DFT results

We ran rev-vdW-DF2 on the decomposition of surface-bound C2H6 to surface-bound C2H5 and hydrogen adatom on Mo(321) (remark: this method missed its lab check) and found that its reaction barrier measured from the adsorbed reactant is 0.48 eV and its ETS − E(gas-phase reactant) is 0.10 eV.
When the RuO(C6H6)* fragmentation step giving RuO* + C6H6* on an Ru(10-15) slab is calculated with optB88-vdW//rev-vdW-DF2 (remark: the same calculation in rev-vdW-DF2 missed its lab check; a bond is so stretched that an adsorbate may be little more than its pieces), the reaction barrier measured from the adsorbed reactant is 0.20 eV.
We ran r2SCAN+rVV10//rev-vdW-DF2 on the reaction HI* → H* + I* on N-terminated ε-TaN(10-11) (remark: the same calculation in rev-vdW-DF2 missed its lab check) and found that its reaction barrier measured from the adsorbed reactant is 0.19 eV and its ETS − E(gas-phase reactant) is -1.04 eV.
We ran RPBE//rev-vdW-DF2 on the reaction cyclo[C(CH2CH3)(SiCl2)CHCHCHCH]* → (EtCp)* + SiCl2* on Ni/Si-terminated NiSi(111) (remark: a lower path, on which other bonds change too, may exist; a much lower path may exist) and found that its reaction barrier measured from the adsorbed reactant is 1.62 eV.
We ran optB88-vdW//rev-vdW-DF2 on the reaction CH4* → CH3* + H* on Si-terminated tetragonal MoSi2(112) (remark: the same calculation in rev-vdW-DF2 missed its lab check) and found that its reaction barrier measured from the adsorbed reactant is 1.55 eV and its ETS − E(gas-phase reactant) is 1.37 eV.
When the reaction RhCp(CO)2* → RhCp(CO)* + CO* on Rh(111) precovered with 1.3 (Cp) per nm² (1.57 nm² cell) is calculated with optB88-vdW//rev-vdW-DF2 (remark: the same calculation in rev-vdW-DF2 missed its lab check on clean surfaces' barriers; it may split as it lands), the reaction barrier measured from the adsorbed reactant is 0.12 eV.
We ran rev-vdW-DF2 on the reaction Mo((CH3)3CNH)(NH2)* → Mo((CH3)3CNH2)(NH)* on Mo/N-terminated β-Mo2N(001) (remark: this method missed its lab check; the program warned about an electronic state) and found that its reaction barrier measured from the adsorbed reactant is 2.12 eV.
We ran optB88-vdW//rev-vdW-DF2 on CHNH* → CNH* + H* on the Si-terminated CoSi2(111) surface (remark: the same calculation in rev-vdW-DF2 missed its lab check; the barrier may be too low, as DFT didn't follow the whole path) and found that its reaction barrier measured from the adsorbed reactant is 1.30 eV.
When the reaction Al(C2H5)(Cp)* → Al(C2H5)* + (Cp)* on Al-terminated Al3Ti(110) is calculated with r2SCAN+rVV10//rev-vdW-DF2 (remark: the same calculation in rev-vdW-DF2 missed its lab check; the saddle has no imaginary mode on a rigid slab), the reaction barrier measured from the adsorbed reactant is 0.20 eV.
When CHNH2* decomposition to CHNH* + H* on the Si termination of C49-TiSi2(021) in the a < c < b cell setting is calculated with r2SCAN+rVV10//rev-vdW-DF2 (remark: the same calculation in rev-vdW-DF2 missed its lab check; the surface itself rearranges), the reaction barrier measured from the adsorbed reactant is 0.96 eV.
We ran RPBE//rev-vdW-DF2 on Al(N(CH3)3)* → Al* + N(CH3)3* on Al/Sc-terminated Al3Sc(111) and found that its reaction barrier measured from the adsorbed reactant is 0.52 eV.
We ran optB88-vdW//rev-vdW-DF2 on the reaction Al(EtCp)Cl2* → Al(EtCp)Cl* + Cl* on Al/Co-terminated CoAl(110) (remark: the same calculation in rev-vdW-DF2 missed its lab check) and found that its reaction barrier measured from the adsorbed reactant is 0.11 eV and its ETS − E(gas-phase reactant) is -2.94 eV.
When the loss of the N(CH3)2 ligand from adsorbed Al(N(CH3)2)(Cp) to form surface-bound Al(Cp) and N(CH3)2 species on Al/Ni-terminated NiAl(110) is calculated with optB88-vdW//rev-vdW-DF2 (remark: the same calculation in rev-vdW-DF2 missed its lab check), the reaction barrier measured from the adsorbed reactant is 0.72 eV.
We ran optB88-vdW//rev-vdW-DF2 on the reaction SiH3SiH2SiH2* → SiH3SiH2* + SiH2* on Si-terminated tetragonal WSi2(112) (remark: the same calculation in rev-vdW-DF2 missed its lab check) and found that its reaction barrier measured from the adsorbed reactant is 0.74 eV.
We ran RPBE//rev-vdW-DF2 on the decomposition of surface-bound CH3C(CH)OH to surface-bound CH3C(CH)O and hydrogen adatom on Ir(211) (remark: the barrier may be too low, as DFT didn't follow the whole path) and found that its reaction barrier measured from the adsorbed reactant is 0.49 eV.
When Al(CH3)2(a) → Al(CH3)(a) + CH3(a) at the Al-terminated RuAl(100) surface is calculated with rev-vdW-DF2 (remark: this method missed its lab check), the reaction barrier measured from the adsorbed reactant is 0.60 eV.
We ran RPBE//rev-vdW-DF2 on the dissociation of adsorbed SiF3I into adsorbed SiF2I and adsorbed F on the Ru/Si-terminated (110) surface of CsCl-type RuSi (remark: only an estimate, as no saddle converged; the reactant is unbound in this method, so this means little) and found that its reaction barrier measured from the adsorbed reactant is 1.52 eV.
We ran rev-vdW-DF2 on the dissociation of adsorbed CH2CNCH into adsorbed CHCNCH and H on the Al/Ir-terminated IrAl(110) surface (remark: this method missed its lab check) and found that its reaction barrier measured from the adsorbed reactant is 0.49 eV.
When the reaction Co(cyclo[CCHCHCHCH])(Cp)* → Co(Cp)* + cyclo[CCHCHCHCH]* on Co(0001) is calculated with optB88-vdW//rev-vdW-DF2 (remark: the same calculation in rev-vdW-DF2 missed its lab check; the saddle has no imaginary mode on a rigid slab), the reaction barrier measured from the adsorbed reactant is 0.76 eV.
We ran RPBE//rev-vdW-DF2 on TiBr4* ⟶ TiBr3* + Br* at the Al-terminated (110) facet of γ-phase TiAl and found that its reaction barrier measured from the adsorbed reactant is 0.29 eV and its ETS − E(gas-phase reactant) is -0.89 eV.
We ran rev-vdW-DF2 on CH3NH* → CH3* + NH* over the Si-terminated (011) facet of PtSi (b < a < c) (remark: this method missed its lab check) and found that its reaction barrier measured from the adsorbed reactant is 2.72 eV.
We ran RPBE//rev-vdW-DF2 on the reaction of adsorbed Ti(NH)Cl3 to give adsorbed Ti(HCl)NCl2 on a slab of TiN(100) terminated by N/Ti (remark: the top lies below the separated reactants or products) and found that its reaction barrier measured from the adsorbed reactant is 2.13 eV.
We ran rev-vdW-DF2 on the reaction HCl* → Cl* + H* on Al/Rh-terminated RhAl(110) (remark: this method missed its lab check) and found that its reaction barrier measured from the adsorbed reactant is 0.06 eV and its ETS − E(gas-phase reactant) is -0.19 eV.
We ran rev-vdW-DF2 on the dissociation of adsorbed Hf(NH2)I into adsorbed Hf(NH)I and H on the Hf/N-terminated HfN(100) surface (remark: this method missed its lab check; the program warned about an electronic state; the barrier may be too low, as DFT didn't follow the whole path) and found that its reaction barrier measured from the adsorbed reactant is 0.78 eV.
When the Cl-elimination step SiCl2N(C(CH3)(NCH3))(CH3)(ad) → SiClN(C(CH3)(NCH3))(CH3)(ad) + Cl(ad) on the Ni termination of δ-Ni2Si(100) (axis convention b < a < c) is calculated with optB88-vdW//rev-vdW-DF2 (remark: the same calculation in rev-vdW-DF2 missed its lab check), the reaction barrier measured from the adsorbed reactant is 0.39 eV.